First-principles data

| Formula | Case | Functional | Remark | log10 of the forward rate coefficient in s⁻¹ at 200 °C | log10 of the forward rate coefficient in s⁻¹ at 300 °C | log10 of the forward rate coefficient in s⁻¹ at 400 °C |
|---|---|---|---|---|---|---|
| bond cleavage in SiH(CH₃)₃* to yield Si(CH₃)₃* and H* on Ru(0001) with an acetylacetonate adlayer of 2.5 ligands nm⁻² | 1.59 nm² cell, acac: acetylacetonate | harmonic transition-state theory on rev-vdW-DF2 | this method missed its lab check on clean surfaces' barriers; the barrier may be far too high, as the top wasn't joined to the reactant; no saddle, as the path falls straight to the products; may be too fast, as any rise to the separated fragments isn't counted | 7.3 | 8.0 | 8.5 |